First-principles data

Within HSE06, Cu on Ce's site in fluorite CeO2 (remark: this charge state isn't settled) is found to have a d_NN(Cu–O) at q = -3 of 2.12 angstrom and a Δr(Cu) from the lattice site, q = -3 of 0.84 angstrom.

Within r²SCAN, substitutional hafnium on an ruthenium site in a-Ru50Zr50 (site average) (remark: not checked against measurements; a learned potential made the glass; only 2 sites gave a value; sites were chosen for an easy hop of the host's atom) is found to have a ΔE‡ for the hop into a neighboring Ru vacancy of 1.01 eV.

An O atom (bonded to 1 In and 2 Ga; 3.32 Å from the defect) at interstitial H (charge +1; as a hydroxyl; nearest metals Zn at 2.4 Å, Ga at 2.5 Å, Ga at 2.5 Å, In at 2.7 Å and In at 2.8 Å) in amorphous In-Ga-Zn oxide (In:Ga:Zn = 1:4:1) was studied in LAK on r²SCAN geometries (remark: such values missed their lab check; a learned potential made the glass), where its C_Q(¹⁷O) equals 4.84 MHz.

Within HSE06-D3(BJ)//r²SCAN+rVV10, the etch step HCl(g) → Cl (on 1 Ti) + H (on 1 O), with the surface's Ti-O parted (HCl splitting its H-Cl bond, starting over Ti and O) on bare TiO2 anatase (001) (lateral cell area of 1.28 nm²) (remark: not checked against measurements; other bonds change too; the surface is metastable, as it has a lower form) is found to have an energy of reaction ΔE_r for the same dissociation to the most energetically favorable product found (referenced to separated reactants, bonding not necessarily as written) of -2.47 eV.

One NO molecule in low-density a-SiO2 (bottleneck of one cell, d(center–nearest atom) = 2.93 Å in the unperturbed host, guest–host d_min = 2.95 Å for N···O) was studied in rev-vdW-DF2 on r²SCAN+rVV10 geometries (remark: not checked against measurements; the glass is a bond-switching model; the search can miss sites where the gas takes an electron or reacts; what the saddle joins is unconfirmed; the top is approximate, as no saddle converged), where its percolation barrier for permeation through the glass, measured from the free gas equals -0.14 eV and its E_a for diffusion (highest transition state on the easiest route through the glass vs. the most stable site) equals 0.13 eV.

Within DD-PBE0 on HSE06 geometries, vanadium (V, which isn't a vacancy) on Si's site in 3C-SiC (F-43m) (3C polytype, charge -1, spin 1, about Td symmetry, nucleus: Si with 4 C at 1.88 to 1.89 Å, 4.35 Å from the atom with the most spin, mean of 6 alike) is found to have an atomic spin population (Voronoi partitioning) of 0.000 electrons.

the gas-phase dissociation Ga(NH2)(NHtBu)2 → Ga(NH2)(NHtBu) + NHtBu was studied in B2GP-PLYP-D3(BJ)//ωB97X-D3(BJ) (remark: not checked against measurements), where its bond dissociation energy at 0 K equals 3.60 eV.

An O atom (bonded to 2 In and 1 Ga at 1.86 to 2.09 Å) in amorphous In-Ga-Zn oxide (In:Ga:Zn = 2:3:1) (defect-free, quenched sample 5) was studied in HSE06 on r²SCAN geometries (remark: such values missed their lab check; a learned potential made the glass), where its C_Q(¹⁷O) equals 6.08 MHz.

RuF5 on C2H5-precovered Ru(0001) (4.9 C2H5/nm²) (simulation cell of 1.02 nm² in the surface plane) was studied in optB88-vdW//rev-vdW-DF2 (remark: the same calculation in rev-vdW-DF2 missed its lab check on clean surfaces; the layer rearranges into a higher form than its reference, and a lower one may exist; the layer has a lower arrangement that the search missed; the search may have missed a lower arrangement of the layer), where its E_ads (negative if bound) equals -4.62 eV and its adsorption energy relative to that on the clean surface (positive = destabilized) equals -0.11 eV.

Within B2GP-PLYP-D3(BJ)//ωB97X-D3(BJ), the gas-phase dissociative ionization e⁻ + MgCp(CF3) → MgCp + CF3⁺ + 2 e⁻ (remark: not checked against measurements) is found to have a thermochemical threshold at 0 K of 11.99 eV.

H elimination from adsorbed Si3H8 to adsorbed SiH3SiH2SiH2 on Si-terminated RhSi(011) (MnP-type, lattice axes b < a < c) carrying 8.8 Cl/nm² (simulation cell of 1.58 nm² in the surface plane) was studied in optB88-vdW//rev-vdW-DF2 (remark: the same calculation in rev-vdW-DF2 missed its lab check on clean surfaces' barriers; the barrier may be too low, as DFT didn't follow the whole path), where its intrinsic activation energy of the surface step, from the adsorbed reactant equals 0.05 eV, its transition-state energy relative to the separately adsorbed products equals 1.25 eV and its transition-state energy relative to the gas-phase reactant equals -0.51 eV.

Within r²SCAN on HSE06 geometries, Ag on Si's site in beta-Si3N4 (P63/m) (charge -1, spin 1, about Cs symmetry) is found to have a summed spin population Σρ(Ag) of 0.61 electrons, a summed spin population Σρ(N) of 1.34 electrons and a summed spin population Σρ(Si) of 0.06 electrons.